compound	symmetry	system	method	remark	result
trigonal CoNiAl	#156	neutral Ni monovacancy (V_Ni), 27-atom host supercell	DFT-PBEsol	doubtful	total spin magnetic moment of the cell 11.04 μB
Mo2STe3	P3m1	neutral Mo vacancy (next to 3 S and 3 Te), 24-atom cell	DFT (LDA)	doubtful	total spin magnetic moment of the cell 0.001 μB
AlSb	F-43m	neutral Al vacancy, 32-atom cell	DFT-PBEsol	doubtful: the moment doesn't fit the electron count, so bands are partly filled on this k-mesh	total spin magnetic moment of the cell 1.853 μB; max. atomic spin moment ms 0.114 μB
hexagonal InGaO3	#194	neutral In monovacancy (V_In), 30-atom host supercell	DFT (LDA)	-	total spin magnetic moment of the cell 3 μB; max. atomic spin moment ms 0.362 μB
Ba2ZrTiO6	Fm-3m	N substituting for O, 16.7% N	revPBE	-	total spin magnetic moment of the cell 1 μB; max. atomic spin moment ms 0.275 μB
trigonal Zn6S5Se	#156	In on the Zn site (In_Zn) (site 5 of 6), site fraction 1/18	DFT-PBE	doubtful: the moment doesn't fit the electron count, so bands are partly filled on this k-mesh	total spin magnetic moment of the cell 0.875 μB; max. atomic spin moment ms 0.403 μB
trigonal Cd2HgZnS4	#156	As on the S site (As_S) (next to 3 Cd and 1 Hg), 6.25% As doping	DFT (LDA)	doubtful: the moment doesn't fit the electron count, so bands are partly filled on this k-mesh	total spin magnetic moment of the cell 0.536 μB; max. atomic spin moment ms 0.213 μB
trigonal TiSnS3Se	#156	Sb on the S site (Sb_S) (site 1 of 3), biaxial ε∥ = +1.6% on (0001), doping level 1/12	r²SCAN+rVV10	doubtful	total spin magnetic moment of the cell 0.244 μB; max. atomic spin moment ms 0.061 μB
Pt3ZnO6	Cmmm	neutral H interstitial, 30-atom cell	DFT-HSE06	doubtful	total spin magnetic moment of the cell 0.008 μB; max. atomic spin moment ms 0.001 μB
orthorhombic GaN	#36	Zn on the Ga site (Zn_Ga), biaxial ε∥ = -1.2% on (11-20), doping level 1/16	DFT-r2SCAN	doubtful	total spin magnetic moment of the cell 0.301 μB; max. atomic spin moment ms 0.021 μB
Cd3SSe2	Cm	neutral Cd vacancy (site 4 of 6), 36-atom cell	DFT-PBEsol	doubtful	total spin magnetic moment of the cell 0.341 μB; max. atomic spin moment ms 0.054 μB
scheelite-type HfGeO4	-	Nb on the Ge site (Nb_Ge), site fraction 1/4	DFT-PBE	-	total spin magnetic moment of the cell 1 μB; max. atomic spin moment ms 0.396 μB
phenacite-type Ge3N4	-	neutral N self-interstitial (N_i), 28-atom host supercell	DFT-PBEsol	-	total spin magnetic moment of the cell 1 μB; max. atomic spin moment ms 0.171 μB
hexagonal BiTeI	#186	S on the I site (S_I), site fraction 1/8	r²SCAN+D3(BJ)	doubtful: the moment doesn't fit the electron count, so bands are partly filled on this k-mesh	total spin magnetic moment of the cell 0.890 μB; max. atomic spin moment ms 0.229 μB
InGaTe2	-	Cd substituting for Ga in a sheet, 1 in 9	DFT-PBE	doubtful	total spin magnetic moment of the cell 0.500 μB; max. atomic spin moment ms 0.042 μB
HfSnS4	P3m1	As substituting for S (site 4 of 4), 6.25% As	DFT-PBEsol	doubtful	total spin magnetic moment of the cell 0.374 μB; max. atomic spin moment ms 0.196 μB
Al5P4As	R3m	Ge substituting for Al (site 2 of 5), 6.67% Ge	DFT-PBEsol	doubtful	total spin magnetic moment of the cell 0.062 μB; max. atomic spin moment ms 0.009 μB
zincblende InP	-	neutral H interstitial (H_i), 32-atom host supercell	PBE+D4	doubtful	total spin magnetic moment of the cell 0.164 μB; max. atomic spin moment ms 0.029 μB
trigonal ZrSiC2	#156	Nb on the Zr site (Nb_Zr) (site 1 of 3), 16.7% Nb doping	DFT-PBE	doubtful: the moment doesn't fit the electron count, so bands are partly filled on this k-mesh	total spin magnetic moment of the cell 0.594 μB; max. atomic spin moment ms 0.121 μB
tetragonal SbOBr	#129	neutral Sb monovacancy (V_Sb), 24-atom host supercell	DFT (LDA)	doubtful	total spin magnetic moment of the cell 0.321 μB; max. atomic spin moment ms 0.036 μB
monoclinic Na3AlP2	#15	neutral Al monovacancy (V_Al), 24-atom host supercell	DFT-PBEsol	-	total spin magnetic moment of the cell 2.999 μB; max. atomic spin moment ms 0.218 μB
tetragonal Ag2ZnO4	#141	neutral Cu interstitial (Cu_i), 28-atom host supercell	PBEsol+U	-	total spin magnetic moment of the cell 1 μB; max. atomic spin moment ms 0.569 μB
SrAl4O7	C2/c	neutral Al vacancy (site 2 of 2), 24-atom cell	revPBE	-	total spin magnetic moment of the cell 3 μB; max. atomic spin moment ms 0.791 μB
ScSb3Se2Te4	-	neutral Sb monovacancy (V_Sb) (site 3 of 3) in a sheet, 20-atom host supercell	DFT-PBE	doubtful: the cell, or its vacuum, may be too small for this result	total spin magnetic moment of the cell 1 μB; max. atomic spin moment ms 0.255 μB
trigonal W2S3Se	#156	Sb on the Se site (Sb_Se) (site 1 of 2), site fraction 1/6	r²SCAN+D3(BJ)	-	total spin magnetic moment of the cell 0.915 μB; max. atomic spin moment ms 0.126 μB
γ-Na2Ti3Cl8	-	neutral Na monovacancy (V_Na) (site 1 of 2), 26-atom host supercell	DFT-r2SCAN	doubtful: two programs disagree under PBEsol	total spin magnetic moment of the cell 1.003 μB
MoAsBr	-	Se substituting for Br in a sheet, 1 in 12	HSEsol	doubtful	total spin magnetic moment of the cell 1 μB
rhombohedral Ge3Si3N8	#146	neutral Ge monovacancy (V_Ge), 28-atom host supercell	DFT-PBEsol	-	total spin magnetic moment of the cell 4 μB
TaNb5N6	Pmm2	neutral Nb vacancy (site 1 of 3), 24-atom cell	DFT-PBE	doubtful: the moment doesn't fit the electron count, so bands are partly filled on this k-mesh	total spin magnetic moment of the cell 1.126 μB; max. atomic spin moment ms 0.200 μB
monoclinic MgSnO2	#8	F on the O site (F_O) (site 5 of 6), site fraction 1/16	PBE+D3(BJ)	-	total spin magnetic moment of the cell 1 μB; max. atomic spin moment ms 0.017 μB
GeSi3O8	Immm	Fe substituting for Si (site 2 of 2), 1 in 9	DFT-PBE	-	total spin magnetic moment of the cell 2 μB; max. atomic spin moment ms 1.459 μB
hexagonal WMoS2Se2	#187	neutral Mo monovacancy (V_Mo), 24-atom host supercell	DFT (LDA)	doubtful: the moment doesn't fit the electron count, so bands are partly filled on this k-mesh	total spin magnetic moment of the cell 1.781 μB; max. atomic spin moment ms 0.256 μB